Calculated properties

crystal  symmetry  method  remark  E<sub>form</sub> [eV/atom]
SbBN<sub>2</sub>  P-6m2  rSCAN  doubtful: it includes the strain energy of another functional's geometry  1.44
PZT 50/50  Pmm2  PBEsol  -  -2.48
Sn6C5Ge  P3m1  r²SCAN+rVV10  doubtful: it includes the strain energy of another functional's geometry  0.71
Al<sub>2</sub>In<sub>2</sub>As<sub>3</sub>Sb  Pm  PET-MAD-S 1.6 (machine-learned potential)  -  -0.41
Ni<sub>3</sub>PdRu<sub>4</sub>Si<sub>4</sub>  Pm  r2SCAN  -  -0.45
Zn<sub>6</sub>SnO<sub>7</sub>  Imm2  LDA  -  -1.73
InScN<sub>2</sub>  P4/mmm  PBE  -  -0.74
Cd2SeTe  R-3m  MACE-MPA-0 (machine-learned potential)  -  -0.38
monoclinic ordered Ba0.5Ca0.5TiO3  Pm  MACE-MPA-0 (machine-learned potential)  -  -3.22
ErNi2B2C  I4/mmm  PBEsol  -  -0.52
GaSc<sub>7</sub>N<sub>8</sub>  R-3m  PBEsol  doubtful: it includes the strain energy of another functional's geometry  -2.12
Bi<sub>2</sub>Ni<sub>2</sub>Eu  P4/nmm  PBE+U  -  -0.30
MnCdSSe  R3m  AM05  doubtful: it includes the strain energy of another functional's geometry  -0.39
FePt2Ni4  R-3m  MACE-MPA-0 (machine-learned potential)  -  0.00
Be<sub>3</sub>Na<sub>2</sub>S<sub>4</sub>  P-6m2  PBE  -  -0.92
Zn4GeSiO8  I-4  LDA  -  -2.08